Simulation summary

| Compound | Symmetry | Functional | Formation energy [eV atom⁻¹] |
|---|---|---|---|
| Ca2Be3SnAs4 | R-3m | r2SCAN+rVV10 | -0.71 |